intermetallic MnPt₅Zn₄ (space group P4/mmm, no. 123) / PBEsol / density ρ 15.26 g/cc / average nearest-neighbour interatomic distance 2.656 Å / cell parameter a 2.843 Å / lattice constant c 17.40 Å / mean bond length between the Mn site and its 12 nearest neighbours 2.730 Å
La5CoSn (space group P4/mmm) / r2SCAN / V/N 29.5 A^3/atom